Q: What does HSE06+D3 give for a sheet of AuHS in Aem2 (3 layers)?
A: The cleavage energy is 0.35 J/m².

Task: estimate the HSE06 result for a (1 1 0)-oriented NbW3 surface in Fm-3m (6.7 Å thick film).
Answer: computed bandgap energy 0.00 eV

Task: estimate the PET-OMat-S (machine-learned potential) result for HfSiC2 in Pmc2_1.
Answer: volume per atom 12.8 A^3/atom

Q: What does r²SCAN+SOC give for the (11-20) surface of AlNbCN in P3m1 (8.1 Å film)?
A: The work function is 3.65 eV.